First-principles data

MgZnO2 (space group C2/m) / DFT (PBEsol) (remark: without LO-TO splitting) / highest phonon wavenumber at q = 0 (without LO–TO splitting): 533 1/cm
AlAuCs₂H₆ (space group Cm) / r2SCAN meta-GGA / K0: 10 GPa
SnMg₂SiN₄ (space group I4̄2m) / PET-OMat-S (machine-learned potential) / average volume per atom: 12.4 Å3/atom
CdCs₂Cl₃I (space group I4mm) / HISS+SOC / computed band gap: 3.92 eV
magnesium boronitride (space group P4/mmm), uniaxially strained by -1% along [001] / PET-OMAD-S (machine-learned potential) (remark: without LO-TO splitting) / highest phonon wavenumber at q = 0 (without LO–TO splitting): 1748 1/cm
ZrHf₃C₂S₂ (space group P3m1) / r2SCAN meta-GGA / N(E) within ~0.2 eV of EF: 0.188 states/eV per atom
Zn₂CdMg₂O₅ (space group R3̄m), uniaxially strained by +1.5% along [11̄00] / BEEF-vdW / average volume per atom: 10.8 Å3/atom
FeMoHf₂ (space group Fm3̄m) / DFT (PBEsol) (remark: without LO-TO splitting) / highest phonon wavenumber at q = 0 (without LO–TO splitting): 191 1/cm